Simulation summary

rev-vdW-DF2 predicts that the elementary step HCOOH* + O* → HCOO* + OH* on W(110) (remark: not checked against measurements) has a reaction energy for separately adsorbed reactants and products of 0.19 eV.

LAK on r2SCAN geometries gives an In atom (bonded to 5 O at 2.05 to 2.31 Å) in amorphous oxide with a metal composition of In:Ga:Zn = 1:3:6 (melt-quench model no. 4, without defects) (remark: such values missed their lab check, which had only other elements; a learned potential made the glass) a C_Q (e²qQ/h) of ¹¹⁵In of 314 MHz.

RPBE-D3//r2SCAN+rVV10 gives N2H4 adsorbed on α-cristobalite SiO2(101) with 4.9 single silanols per nm² (coverage 0.61 per nm², intact) (remark: the same calculation in r2SCAN+rVV10 missed its lab check) an electronic adsorption energy ΔE_ads, exothermic negative of -0.82 eV.

RPBE//r2SCAN+rVV10 gives the reaction O-H* + WCl5 → O-WCl4* + HCl (first ligand exchange) on hydroxylated alpha-Al2O3 (0001) surface with 15.3 bridging OH groups per square nanometre (periodic surface cell, 1.37 nm²) (remark: r2SCAN+rVV10 missed its lab check on barriers; the saddle covers only part of the step) an E_a (relative to the adsorbed state) of 0.13 eV, a transition-state energy relative to the separated reactants of -0.02 eV and an E_a,overall incl. desorption (largest energy increase from any state to a later one) of 0.20 eV.

PBEsol ΔSCF on r2SCAN geometries predicts that an O atom (bonded to 2 Ti at 1.76 to 2.13 Å and 1 Hf at 2.09 Å; 3.1 Å from the defect's centre; 2.0 Å into the monoclinic HfO2(010) from the electrode's outer plane) at Si on Hf's site (3.4 Å into the monoclinic HfO2(010) from the electrode's outer plane) in a stack of monoclinic HfO2(010) between TiN(001) electrodes with 7.5 more O per nm² (remark: atoms' shifts narrowly missed their lab check; one small model of the interface; the oxide's binding energies are probably too high) has an O 1s core-electron binding energy (CEBE) from the Fermi level, with one-line calibration to experiment of 529.98 eV.

ωB97M-V/SMD//B3LYP-D4 with 12 explicit outer waters predicts that [Ge(HPO4)(OH)3]⁻ + H2O = [Ge(HPO4)(OH)4]²⁻ + H⁺ (aqueous) (ligand, in any protonation state: phosphate) (remark: this method missed its lab check; the method's mean absolute error on like measurements is 1.6 log units) has a −log K_a at 25 °C of 5.5 and a standard reaction free energy ΔG° at 25 °C of 31.2 kJ/mol.

r2SCAN gives an extra Cu atom in OSG (SiCOH) with a methyl group on every Si (charge +2 e, most stable site in each amorphous cell, cell-averaged) (remark: this method missed its lab check; the glass is a bond-switching model) a first-neighbour distance of the Cu atom of 1.94 angstrom.

r2SCAN with a full core hole predicts that an O atom (neighbours Ga at 1.83 Å (which has 4 O), Zn at 1.94 Å (5 O), Zn at 2.05 Å (6 O), In at 2.61 Å (6 O)) in am-InGaZnO4 (pristine, quenched model 7, 1 eV broadening, energies calibrated against the measured ZnO peak) (remark: not checked against measurements; a learned potential made the glass) has an O K-edge σ_abs at peak 1 of 4 of 0.89 Mb, a cross section at the 2nd of 4 maxima in the O K-edge NEXAFS of 0.91 Mb, a peak absorption cross section σ_peak at the oxygen K edge (3rd peak out of 4) of 0.74 Mb and a cross section at the 4th of 4 maxima in the O K-edge XANES of 0.37 Mb.

scalar-relativistic r2SCAN predicts that the isolated neutral Zr–Ba diatomic system (most stable electronic state found) has a highest occupied one-electron energy level at an internuclear separation of 0.35 Å of -4.82 eV, a highest occupied one-electron energy level at an internuclear separation of 0.4 Å of -4.41 eV, a highest occupied one-electron energy level at an internuclear separation of 0.45 Å of -3.63 eV, a highest occupied one-electron energy level at an internuclear separation of 0.5 Å of -3.97 eV, a highest occupied one-electron energy level at an internuclear separation of 0.6 Å of -3.23 eV and a highest occupied one-electron energy level at an internuclear separation of 0.7 Å of -3.20 eV.

r2SCAN-D4/SMD//B3LYP-D4 with no outer waters gives [Co(H2O)6]²⁺ + H2P2O7²⁻ = [Co(H2P2O7)(H2O)4] + 2 H2O (aqueous) (ligand, in any protonation state: pyrophosphate) (remark: the same calculation in ωB97M-V/SMD missed its lab check; the method's mean absolute error on like measurements is 8.8 log units) a log10 K_assoc at T = 25 °C of 13.0.

r2SCAN+rVV10 predicts that rock salt GaN with Ca on 8.33% of the cation sites and Zr on 8.33% of the cation sites (stress-free, one quasi-random Ga40Ca4Zr4N48 cell) (remark: not checked against measurements) has a unit-cell edge length a of 4.382 angstrom.

LDA on r2SCAN+rVV10 geometries gives a free-standing (100) slab of polar orthorhombic (Pca21) Hf0.5Zr0.5O2 with 8 cation layers ([001] polar axis, Hf and Zr on alternating atomic planes, pristine surfaces) (remark: not checked against measurements) a surface energy (mean of both faces) of 1.83 J m⁻², an energy with respect to the bulk monoclinic (P21/c) phase of 407.2 meV per cation, an energy of the parent bulk crystal relative to the bulk monoclinic (P21/c) phase of 43.3 meV per cation and a vacuum level difference between the polar faces (positive minus negative) of -0.26 eV.

RPBE + transition-state theory with r2SCAN vibrations predicts that Ni2Si [Pnma] (Si excess of 0.2 at.%) (remark: the same calculation in r2SCAN missed its lab check on diffusion in compounds; a lower path may exist) has an E_a of the net-transport (non-tracer) diffusivity of Si along b at 300 °C of 0.83 eV, a log₁₀ of the b-axis Si diffusivity for net mass transport (not the tracer diffusivity) in cm²/s at 100 °C of -19.7, a log₁₀ of the b-axis Si diffusivity for net mass transport (not the tracer diffusivity) in cm²/s at 300 °C of -15.3 and a log₁₀ of the b-axis Si diffusivity for net mass transport (not the tracer diffusivity) in cm²/s at 400 °C of -14.2.

PBEsol + non-self-consistent spin-orbit coupling on rescaled r2SCAN geometries gives an isolated 0.72 nm thick (0001) slab of TaN [P-6m2] (5 atomic layers thick, Ta-terminated top and bottom, current in the [1-100] direction at 300 K) (remark: not checked against measurements; functionals differ widely on its moments) a ballistic conductance normalised to width of 8.06 G₀/nm, a conductance per unit cross-section in the ballistic limit of 0.870 ×10¹⁵ S/m², a ratio of ballistic conductance per cross-sectional area to that of the bulk of 45.9 and a bulk-normalized conductivity (CRTA, same τ as bulk) of 45.1.

r2SCAN+rVV10 gives an N atom (in BCl2H5HfN3; bonded to H, B and Hf; donating an H bond to N) of the adsorbed product of the step Hf-N-H* + BCl3 → Hf-N-BCl2* + HCl (earlier: HfCl4 binds at N-H and loses Cl as HCl, then NH3 replaces the grafted group's Cl with NH2, releasing HCl (three times)) on β-Si3N4(0001) with 6.0 NH2 and 6.0 NH per nm² (coverage 0.67 per nm²) (remark: the product may have lower forms) a nitrogen–hydrogen bond length of 1.01 angstrom, a nitrogen–boron bond length of 1.46 angstrom, a nitrogen–hafnium bond length of 2.02 angstrom, a hydrogen-bond distance from the donated H to the N acceptor of 2.16 angstrom and a height relative to the topmost heavy atom of the surface before adsorption of 1.3 angstrom.

harmonic transition-state theory on r2SCAN+rVV10//rev-vdW-DF2 gives the loss of one F atom from adsorbed PF2O to the Ru(0001) surface, leaving PFO* and F* (remark: the same calculation in rev-vdW-DF2 missed its lab check on barriers) a decadic logarithm of the forward rate coefficient in s⁻¹ at 200 °C of 3.1, a decadic logarithm of the forward rate coefficient in s⁻¹ at 300 °C of 4.9, a decadic logarithm of the forward rate coefficient in s⁻¹ at 400 °C of 6.1 and a common logarithm of the rate constant of the back reaction in s⁻¹ per site, at 300 °C and unit coverages of 5.7.